Compound; Case; Functional; Result
the reactant complex of the gas-phase ligand exchange Hf(CH3)2I2 + Al(CH3)3 → Hf(CH3)3I + Al(CH3)2I; singlet; ωB97X-D3(BJ); "aluminum–iodine distance for the bond that the reaction forms 4.58 Å; Mayer bond order of the Al–I bond formed in the reaction 0.00"
transition state of the gas-phase ligand exchange SiH2I2 + Al(N(CH3)2)3 → SiH2IN(CH3)2 + Al(N(CH3)2)2I; singlet path; ωB97X-D3(BJ); "distance between the Al and I atoms of the bond being made 2.91 Å; MBO of the forming Al–I bond 0.33"